{"compound": "Ba2MnTeO6", "space_group": "Fm-3m", "method": "DFT (r2SCAN)", "remark": "not the ground state; without LO-TO splitting", "highest zone-center phonon frequency [cm⁻¹]": 658}
{"compound": "ordered Cs0.5Li0.5CuBr2", "space_group": "I222", "system": "under uniaxial strain of +0.5% in the [100] direction", "method": "DFT (PBEsol)", "lowest optical phonon at the zone centre (negative if imaginary) [cm⁻¹]": 15.32, "mean electronic relative permittivity": 3.347, "long-wavelength refractive index (mean over directions)": 1.829}